Calculated properties

| crystal | symmetry | system | theory | remark | result |
|---|---|---|---|---|---|
| zinc-blende GaAs | F-43m | interstitial Fe, charge +2, spin 2, about C3v symmetry, nucleus: As with 1 Fe at 2.48 Å and 4 Ga at 2.51 to 2.55 Å, 2.48 Å from the atom with the most spin, mean of 3 alike | DD-PBE0 on HSE06 geometries | the isotropic part lacks core polarization | ⁷⁵As isotropic hyperfine coupling constant a_iso 5.29 MHz; ⁷⁵As anisotropic HFCC (A∥ − A_iso)/2 4.99 MHz |
| a-InGaZnO (In:Ga:Zn = 4:1:1) | - | Ga atom (bonded to 4 O; 3.18 Å from the defect) at interstitial H (charge -1; as a hydroxyl; nearest metals Zn at 2.4 Å, In at 2.7 Å, In at 3.1 Å, Ga at 3.1 Å and Ga at 3.2 Å) | r2SCAN meta-GGA | not checked against measurements; a learned potential made the glass; it may ionize in a larger cell; metals trap two of the electrons, and in HSE06 such forms are almost never as stable as charge +1; includes a lasting rearrangement of the glass; without the cell's charged background, about 0.2 eV higher per unit of positive charge; with the core hole its sign may differ | Ga 1s XPS binding energy shift (initial-state approximation) referenced to the mean of all Ga sites in the defect-free film -0.21 eV; Ga 1s binding energy shift without final-state effects, relative to the same atom in the absence of the defect -0.01 eV |
| monoclinic (P21/c) HfO2 with Lu on 6.25% of the cation sites and compensating vacancies on 1.56% of the O sites | - | clamped to the polar phase's (111) plane at +2% biaxial strain, in its own lowest orientation, one quasi-random Hf30Lu2O63 cell | r2SCAN+rVV10 | not checked against measurements | pseudocubic short-axis length 4.950 Å; length of the middle pseudocubic axis 5.110 Å; long-axis lattice parameter of the pseudocubic cell 5.306 Å |
| SiCl(CH3)3(a) → SiCl(CH3)2(a) + CH3(a) on the copper (111) surface | - | - | harmonic transition-state theory on RPBE//rev-vdW-DF2 | a lower path, on which other bonds change too, may exist; only an estimate, as no saddle converged | log10(k_rev/s⁻¹) at 300 °C, per site at unit coverages 2.8; log10 of the reactive sticking coefficient at 300 °C -25.6 |
| amorphous Si3N4 with surface densities of 4.3 F per nm² and 4.3 NH per nm² | - | surface Si atom (bonded to 3 N, and to O of the adsorbate; 3.8 Å below the adsorbate-free surface's top heavy atom; one of 2 alike) beside adsorbed atomic O, coverage = 0.86/nm2 | r2SCAN+rVV10 | one small patch, and a learned potential made the glass; the surface is metastable, as it has a lower form; a bond of the surface opens | shortest Si–N bond 1.66 Å; largest bonded Si–N distance 1.72 Å; d(Si–O_ads) 1.61 Å |
| 6-atom Co cluster adsorbed on Si(111) whose top Si atoms each carry one CH3 | - | unreacted with the surface | rev-vdW-DF2 | the same calculation in r2SCAN+rVV10 missed its lab check; may include a change of the surface itself; an atom lies within the surface; the lowest form lies wholly beneath the top layer; a larger cell may hold a lower, longer shape; the flat form isn't level | flat-lying to heaped or upright conversion energy -0.49 eV |
| a-InGaZnO (In:Ga:Zn = 2:3:1) | - | O atom (bonded to 1 Ga and 2 Zn; 2.81 Å from the defect) at an O vacancy with one H 2.5 Å away (charge -1; as H on metal; the missing O was bonded to 2 Ga and 1 Zn; the metals nearest to the vacant site are Ga at 1.4 Å, Zn at 1.6 Å, Ga at 2.9 Å, Ga at 3.4 Å and Zn at 3.4 Å) | r2SCAN meta-GGA | such values missed their lab check; a learned potential made the glass; metals trap two of the electrons, and in HSE06 such forms are almost never as stable as charge +1 | ¹⁷O quadrupole coupling constant (C_Q) 5.35 MHz; quadrupole asymmetry parameter η 0.32 |
| Si-doped GaP (F-43m, 7.7×10²⁰ cm⁻³, 3.12% of P sites substituted) | - | without spin-orbit coupling, periodic arrangement of neutral dopant atoms, undoped bulk r2SCAN cell dimensions | HSE06 on r2SCAN geometries | this method missed its lab check | calculated shift in band-gap energy when the undoped host is given as many holes, balanced by a uniform negative background charge 0.001 eV; m*_opt (undoped host + jellium, same hole concentration) 0.449 m₀; unscreened plasmon energy of the undoped host at matched hole density in a homogeneous neutralizing background 1.54 eV |
| NbCl5(ads) → NbCl4(ads) + Cl(ads) on NbSi2(10-12) (Si termination, I precoverage 5.2 nm⁻²) | - | 1.53 nm² surface supercell | harmonic transition-state theory on r2SCAN+rVV10//rev-vdW-DF2 | the same calculation in rev-vdW-DF2 missed its lab check on clean surfaces' barriers; any barrier to entering the layer is left out; only an estimate, as no saddle converged; may be too fast, as any rise to the separated fragments isn't counted | log10 γ (reaction probability per gas-phase collision with the surface, no blocking by the layer, 300 °C) -0.2 |
| interstitial H in amorphous InGaZnO4 of low density (4.75 g/cm³) | - | 168-atom sample no. 6 | HSE06 + transition-state theory with r2SCAN prefactors | a learned potential made the glass; the activation energy is too high, to judge by measurements | log₁₀(D₀ / cm² s⁻¹) for charge state +1, 100–400 °C -1.9 |
| the reaction Ru(acac)3* → Ru(acac)2* + acac* on Al/Ru-terminated RuAl(110) | - | acac: acetylacetonate | RPBE//rev-vdW-DF2 | this method puts whole depositions too far uphill | ΔE of reaction with adsorbates at infinite separation -0.60 eV |
| C-type Y2O3 | - | Cu_Y, charge -1, spin 1/2, on the Y site with 6 O at a mean 2.28 Å, about C1 symmetry, nucleus: Y with 6 O at 2.24 to 2.37 Å, 4.06 Å from the atom with the most spin | HSE06 hybrid DFT | hardly checked against measurements for such a metal; the isotropic part lacks core polarization | smallest-magnitude principal value of the ⁸⁹Y hyperfine tensor -1.19 MHz; ⁸⁹Y hyperfine A-tensor eigenvalue of second-largest magnitude -1.20 MHz; largest-magnitude principal component of A(⁸⁹Y) -2.00 MHz |